First-principles data

MgTe (F-43m), temperature: 300 / Boltzmann equation in r2SCAN+rVV10 / average lattice thermal conductivity at 300 K (r2SCAN+rVV10) 15.23 W m⁻¹ K⁻¹ / 300 K lattice thermal conductivity (LTC) in the lowest-κ direction from r2SCAN Boltzmann transport calculations 15.23 W m⁻¹ K⁻¹ / r2SCAN Boltzmann-transport lattice thermal conductivity anisotropy (highest/lowest direction) at 300 K 1.00 / mean phonon Γ/ω at 300 K (r2SCAN BTE) 0.83 % / coherence fraction κC/(κP + κC) at 300 K from r2SCAN BTE calculations 0.72 %